Calculated properties

With RPBE ΔSCF on r²SCAN+rVV10 geometries, we obtain for an N atom (in C6H18N3Sn; bonded to 2 C and Sn) of reacted Sn(NMe2)4 (split into C6H18N3Sn (on Ru) and C2H6N (on Ru)) on bare Ru(0001) slab (adsorbed at an areal density of 0.99/nm²) (remark: not checked against measurements; other products may be lower; the hole is probably overscreened in this small cell; a charge-transfer final state, so the main line may lie higher) a ΔBE(N 1s) relative to N bound to 2 C and Sn in TDMASn vapor after adding the pre-adsorption work function φ of -0.43 eV. With r2SCAN meta-GGA, we obtain for a Ga atom (bonded to 4 O; 2.99 Å from the defect) at an O vacancy holding two H (charge 0; as two H on metals; the missing O was bonded to 2 In and 1 Ga; nearest metals Ga at 1.9 Å, In at 2.0 Å, In at 2.5 Å, Zn at 3.1 Å and Ga at 3.4 Å) in amorphous InGaZnO₄ cooled from the melt at 3 K/ps (remark: not checked against measurements; a learned potential made the glass; with the core hole its sign may differ) an initial-state contribution to the Ga 1s binding energy shift from the average over Ga atoms in the defect-free film of 0.14 eV and a defect-induced initial-state shift in the Ga 1s binding energy of the same atom of -0.02 eV. Calculations on CF₄ on amorphous HfO₂ with 6.7 OH/nm² (0.84 intact molecules per nm²) with HSE06-D3//r²SCAN+rVV10 (remark: not checked against measurements; one small patch, and a learned potential made the glass) yield an E_slab+ads − E_slab − E_ads,free of -0.28 eV. Calculations on the reaction O-[C5H15N2Si]* + Ru(EtCp)2 → O-Ru(EtCp)* + [C5H15N2Si]EtCp (Ru(EtCp)2 = bis(ethylcyclopentadienyl)ruthenium) at a full inhibitor layer of tris(dimethylamino)(methyl)silane (bound by SiMe(NMe2)3 + H* → SiC5H15N2* + C2H7N; 1.4 per nm²) on amorphous SiO₂ surface with an OH density of 4.1 nm⁻² (10 Pa gas pressure, 1.45 nm² cell) with transition-state theory on optB88-vdW//r²SCAN+rVV10 (remark: not checked against measurements; from a constrained structure, not a true saddle; one patch of a glass that a learned potential made; the slab has a lower form; with estimated vibrations) yield a log10 of the rate constant from the adsorbed state in s⁻¹ at 250 °C of -35.1. Calculations on an O atom (bonded to C and Hf; accepting an H bond from O; one of 4 alike) of intact adsorbed Hf(OMe)4 on OH/H-terminated Si(100)-(2×1) (one of each per dimer, all OH on the same side of the dimer row) (adsorbed at an areal density of 0.85/nm²) with r²SCAN+rVV10 yield an oxygen–carbon bond length of 1.42 Å, an oxygen–hafnium bond length of 2.00 Å, a length of the hydrogen bond accepted from oxygen, measured between H and the acceptor of 1.78 Å and a Δz above the uppermost heavy atom of the adsorbate-free surface of 1.5 Å. With r²SCAN on r²SCAN+rVV10 geometries, we obtain for a free-standing (001) film of 2 cation layers cut from θ (C2/m) Al2O3 (indexed on a 11.8 × 2.9 × 5.6 Å cell, bare) (remark: not checked against measurements; the film left that phase as it relaxed, and what it became depends on the search) a surface excess energy per unit area relative to the parent crystal, averaged over both sides of 1.160 J m-2, an energy relative to the bulk α (corundum, R-3c) phase of 673.1 meV per cation and an unsigned vacuum potential jump ΔV_vac between opposite faces of 0.00 eV. Calculations on an O atom (of a hydroxyl; neighbours Ga at 1.88 Å (which has 4 O), Zn at 1.97 Å (4 O), Zn at 2.39 Å (5 O); H at 0.981 Å; 0.98 Å from the defect) at interstitial H (charge +1; as a hydroxyl; nearest metals Ga at 2.3 Å, Zn at 2.4 Å, Zn at 2.7 Å, Zn at 2.7 Å and Ga at 3.2 Å) in amorphous indium gallium zinc oxide with an atomic ratio of In:Ga:Zn = 1:3:2 with r²SCAN with half a core hole (remark: such values missed their lab check; a learned potential made the glass) yield an O K-edge XAS onset shift vs. the same atom in the defect-free structure of 2.29 eV and a defect-induced shift of the same atom's O K-edge absorption centroid of 1.16 eV. Calculations on the aq. reaction producing HCl + SiFCl₂(OH) from HF + SiCl₃(OH) (pure water as a continuum only, non-dissociated solutes at 1 mol/L) with LC-ωPBE-D3(BJ)/SMD//B3LYP-D4 (remark: checked against only a few measurements; the continuum hydrates HF too weakly) yield a Gibbs free energy of reaction at 25 °C of -40.3 kJ mol⁻¹. With PBE0-D3(BJ)//ωB97X-D3(BJ), we obtain for the gas-phase dissociative ionization e⁻ + Te(OH)(OMe) → Te(OMe)⁺ + OH + 2 e⁻ (remark: not checked against measurements) a thermodynamic threshold (T = 0 K) of 11.06 eV. With optB88-vdW//rev-vdW-DF2, we obtain for the (131) surface of ZrSi2 in Cmcm (outer planes as cut: Si2/ZrSi/Si/Zr at depths of 0.0/0.2/2.1/2.2 Å, axes: 3.7 × 14.8 × 3.7 Å) (remark: not checked against measurements) a work function Φ of 4.4 eV. Measurements on ZrSi2 (Cmcm) find a work function of 3.8 eV (298 K). With harmonic transition-state theory on rev-vdW-DF2, we obtain for the bond-breaking step CH₃CH₂OH* → CH₂CH₂OH* + H* on bromine-precovered molybdenum (110), 5.3 Br nm⁻² (surface cell area 1.12 nm²) (remark: this method missed its lab check on clean surfaces' barriers; any barrier to entering the layer is left out) a common logarithm of the reaction probability per surface collision from the gas phase at 300 °C, layer blocking not included of -6.2. Calculations on a nitrogen-on-oxygen substitution in cassiterite (SnO₂) (charge -1, atom: Sn with 1 N at 2.01 Å and 5 O at 2.09 to 2.10 Å, 2.0 Å from the defect) with HSE06 ΔSCF on r²SCAN geometries (remark: such values missed their lab check, which had only other elements) yield a change in tin 3d binding energy from its perfect-crystal value of -0.90 eV.